{"compound": "Cr3Ta4", "space_group": "#191", "system": "+1.2% uniaxial strain along [0001]", "method": "HSE", "lowest ω_opt(Γ) (< 0 if imaginary) [1/cm]": 104.3}
{"compound": "Li2O3Sn", "space_group": "#65", "method": "WC", "remark": "without LO-TO splitting", "maximum zone-center phonon frequency (no LO-TO splitting) [1/cm]": 599}
{"compound": "In7As2Bi5", "space_group": "R3m", "method": "PET-MAD-S 1.6 (machine-learned potential)", "lowest ω_opt(Γ) (< 0 if imaginary) [1/cm]": 17.86}
{"compound": "Ca4SSe7Si2", "space_group": "#6", "method": "PET-OMat-S (machine-learned potential)", "volume [A^3/atom]": 26}
{"compound": "As2BiCd2SbSn2", "space_group": "#5", "system": "+1.2% uniaxial strain along [100]", "method": "GGA-PBEsol", "volume [A^3/atom]": 32}
{"compound": "Br3I5V4", "space_group": "#8", "method": "BEEF-vdW", "remark": "not the ground state", "magnetic moment per atom [μ_B/atom]": 1.0}
{"compound": "Lu4SnC2Sb", "space_group": "P-6m2", "method": "r²SCAN", "remark": "without LO-TO splitting", "maximum zone-center phonon frequency (no LO-TO splitting) [1/cm]": 509}
{"compound": "Ba2PbSSe3Sn", "space_group": "#6", "system": "+1% uniaxial strain along [001]", "method": "PET-OMat-S (machine-learned potential)", "energy difference ΔE with respect to the unstrained lattice [meV atom⁻¹]": 0.266, "uniaxial stress σ (positive in tension) [GPa]": 0.243}
{"compound": "AlAs4Bi2Ga5", "space_group": "#156", "method": "GGA-PBEsol", "incompressibility [GPa]": 57}
{"compound": "AlO2SY", "space_group": "#99", "method": "HISS", "remark": "without LO-TO splitting", "maximum zone-center phonon frequency (no LO-TO splitting) [1/cm]": 646}
{"compound": "ScGaAlN3", "space_group": "I4mm", "system": "at 16 GPa", "method": "GGA-PBEsol", "calculated minimum direct band gap [eV]": 0.618}
{"compound": "Ga3In3P4Sb2", "space_group": "#8", "method": "GGA-PBEsol", "lowest ω_opt(Γ) (< 0 if imaginary) [1/cm]": 29.26}
{"compound": "CdP4Sb4Zn3", "space_group": "#1", "method": "GGA-PBEsol", "S-wave velocity of the polycrystalline material [km/s]": 2.139, "Debye temperature (elastic) [K]": 249.2}
{"compound": "Al2S2Se", "space_group": "#12", "method": "HSE06+D3(BJ)", "reciprocal of the direction-averaged inverse hole effective mass [m_e]": 0.599, "G_VRH [GPa]": 23.35, "Young's modulus (Voigt–Reuss–Hill average) [GPa]": 59.31, "VRH Poisson's ratio": 0.270}
{"compound": "MgTe", "space_group": "#216", "system": "+1.6% biaxial strain in the (001) plane", "method": "TASK", "calculated band-gap energy [eV]": 4.2, "measured": "unstrained MgTe (zincblende, F-43m): band gap 3.4 eV (direct, low temperature)"}
{"compound": "In7Pb2", "space_group": "P-31m", "method": "PET-OMAD-S (machine-learned potential)", "C44 [GPa]": 5.70, "maximum phonon frequency at Γ (simulation cell) [1/cm]": 97.68, "VRH Poisson's ratio": 0.432, "longitudinal wave velocity of the polycrystalline aggregate [km/s]": 2.437, "S-wave velocity of the polycrystalline material [km/s]": 0.845, "Debye temperature (elastic) [K]": 95.66}